First-principles data

BaPt2Cd (space group No. 166); LDA; E_f: -0.52 eV per atom
PtZnGe4N4 (space group P42/mcm); PBEsol; calculated bandgap: 1.53 eV
HgP2 (space group Pna21), -1.5% uniaxial strain along [001]; DD-PBE0+SOC; calculated minimum vertical band gap: 1.748 eV
CaAl2Ge2O8 (space group No. 147); PBEsol; E_f: -2.48 eV per atom